At the r2SCAN+rVV10 level, Sr2SnBi4 (P-4m2) shows a mean imaginary dielectric constant ε₂ due to interband transitions at wavelengths of 800 to 2500 nm of 13.
At the r2SCAN+U level, Ca3Cr2LaO12Ti2 (P1, triclinic) shows a maximum spin moment within an atomic sphere of 2.25 μ_B.
According to r2SCAN+U, angelellite (Fe4O3(AsO4)2) (P-1) has a mean net atomic charge of Fe from Bader analysis of 1.96 e, a mean net atomic charge of As from Bader analysis of 2.85 e and a mean net atomic charge of O from Bader analysis of -1.23 e.
According to r2SCAN, Dion–Jacobson Nb3O10RbSr2 has an EFG V_zz (Rb) of 1.81 ×10²¹ V/m², a rubidium electric field gradient (EFG) asymmetry parameter of 0.00, a magnitude of C_Q(Rb) of 5.85 MHz, a highest NQR transition frequency for Rb of 2.92 MHz, an EFG V_zz (Sr) of 1.81 ×10²¹ V/m² and a strontium electric field gradient (EFG) asymmetry parameter of 0.00.
According to r2SCAN+rVV10, C16H16CuN2O10 (P-1, triclinic) has a nearest-neighbour bond length d(H–O) of 0.98 Å, a nearest-neighbour bond length d(H–C) of 1.08 Å, a nearest-neighbour bond length d(N–O) of 1.23 Å, a nearest-neighbour bond length d(C–O) of 1.24 Å, a C–C nearest-neighbor distance of 1.37 Å and a nearest-neighbour bond length d(Cu–O) of 1.94 Å.
According to r2SCAN, Er2HfNa2S6 (C2/m, monoclinic) has a DOS effective mass m_d* of the conduction band of 1.5 mₑ, a N_c at 300 K of 4.6e+19 cm⁻³, an energy distance from the lowest conduction band to the next of 0.28 eV, an effective mass (holes) of 0.80 mₑ, a valence band DOS mass of 1.6 mₑ and a hole effective density of states (Nv) at 300 K of 5.1e+19 cm⁻³.
According to r2SCAN+rVV10, AuCoTe4 (P2/m, monoclinic) has a number of electrons in occupied 3d states per Co atom of 7.9, an occupied Co 3d band centre relative to E_F of -2.00 eV, a number of electrons in occupied 5d states per Au atom of 9.5, an occupied Au 5d band centre relative to E_F of -5.23 eV, a number of electrons in occupied 5s states per Te atom of 1.9 and an occupied Te 5s band centre relative to E_F of -11.80 eV.
According to r2SCAN, CSe3Y4 (Cmmm, orthorhombic) has a mean imaginary dielectric constant ε₂ due to interband transitions at wavelengths of 800 to 2500 nm of 13.